Calculated properties

At the DFT-r2SCAN level, Sr3PtHf2O9 (#14) shows an energy of formation of -3.02 eV per atom. According to DFT-HSE06, PbO (#129) has a computed band gap of 2.60 eV. In the lab, it shows a band gap of 1.96 eV (α, direct).